r²SCAN gives tetragonal CsSrCl₃ a cell volume per atom of 36 Å^3/atom.

PBEsol gives Na₄AlInI₆ (#12) (remark: doubtful: it relaxed to a cell whose proportions differ from the given one's by over 8%) a cell volume per atom of 34 Å^3/atom.

rev-vdW-DF2 predicts that h-BN has a min. optical phonon freq. at Γ (imag. as negative) of 87.91 cm^-1.

GFN1-xTB (tight binding) gives Ti3MoC4 (R-3m) a compression modulus of 230 GPa.

PET-MAD-S 1.6+D3(BJ) (machine-learned potential) gives Y2WN4 (Fddd) a cell volume per atom of 15 Å^3/atom.

EAM (force field) predicts that Ti2CuPd5 (I4/mmm) (-3.6% biaxial strain in the (001) plane) has a cell volume per atom of 15 Å^3/atom.

PBEsol predicts that La₂Au₃Cu (#25) has a cell volume per atom of 23 Å^3/atom.

MACE-MPA-0 (machine-learned potential) gives MgHfRh₄Zn₂ (#123) a G_Hill of 70.10 GPa, a Hill-averaged Young's modulus of 183.4 GPa, an elastic stiffness coefficient c11 of 269.3 GPa, an elastic stiffness coefficient c12 of 82.18 GPa, an elastic stiffness coefficient c13 of 128.8 GPa and an elastic stiffness coefficient c33 of 216.1 GPa.

r²SCAN gives Ca4HgO5 (I4/m) (remark: without LO-TO splitting) a highest-frequency Γ mode without LO–TO splitting of 400 cm^-1.

optB86b-vdW gives LuAl₂GaN₄ (#25) a calculated E_g (direct) of 2.640 eV.

r²SCAN gives AlGa₃TiO₈ (#8) an E_f of -2.6 eV per atom.

PBEsol predicts that Mg₄InGaSb₂N₈ (#6) has a hole effective mass m_h* harmonically averaged over directions of 0.474 m₀, a G_Hill of 63.02 GPa, a Hill-averaged Young's modulus of 162.9 GPa, a highest Gamma-point phonon wavenumber of the calculated cell of 704.3 cm^-1, a formation energy referenced to the Pmn21 phases of Mg₂InSbN₄ and Mg₂GaSbN₄ of 7.588 meV/atom and a Voigt-Reuss-Hill Poisson ratio ν_VRH of 0.293.

r²SCAN predicts that Ti₄RhIn (#123) has a calculated energy gap of 0.0 eV.

PBEsol predicts that Cs2HfCl4Br2 (C2/m) (+3% biaxial strain in the (100) plane, other dimensions held) has a min. optical phonon freq. at Γ (imag. as negative) of 28.54 cm^-1, a one-third of the trace of the high-frequency dielectric tensor of 3.074 and a directionally averaged long-wavelength refractive index of 1.753.

vdW-DF3-opt1 gives MgVGe (#129) an E_f of -0.3 eV per atom.

MACE-MPA-0 (machine-learned potential) predicts that TiNbP2 (R3m) has a min. optical phonon freq. at Γ (imag. as negative) of 158.2 cm^-1.

r²SCAN gives Mo3WO12 (Pm) an E_f of -2.1 eV per atom.

rVV10 predicts that WOI₄ (#87) has an E_f of -1.0 eV per atom.

PBEsol gives Ba3Pb3Sr2Ta4O18 (P-6) a hole effective mass m_h* harmonically averaged over directions of 4.958 m₀, a G_Hill of 24.24 GPa, a Hill-averaged Young's modulus of 66.72 GPa, a highest Gamma-point phonon wavenumber of the calculated cell of 803.2 cm^-1, a formation energy referenced to the P63/m phases of Ba₃SrTa₂O₉ and Pb₃SrTa₂O₉ of 3.641 meV/atom and a Voigt-Reuss-Hill Poisson ratio ν_VRH of 0.376.

optB88-vdW predicts that Ca2Au2AsP (P3m1) has a min. optical phonon freq. at Γ (imag. as negative) of 44.42 cm^-1.

HSE06 predicts that CsVI₃ (#194) (remark: not the ground state) has a calculated energy gap of 3.4 eV.

PBEsol gives Tl₄H₂SeSBr₂ (#6) a one-third of the trace of the high-frequency dielectric tensor of 7.485 and a directionally averaged long-wavelength refractive index of 2.736.

vdW-DF2 predicts that 1T-PtSe₂ (#164) (+1.5% strain along the [112̄0] axis, no transverse cell relaxation) has a DOS within ~0.2 eV of E_F of 0.099 states/eV per atom, an E_strain of 1.982 meV/atom and a tension-positive uniaxial stress of 1.597 GPa.

HSE06 predicts that Sr₅CaAg₄Hg₂ (#12) has a cell volume per atom of 31 Å^3/atom.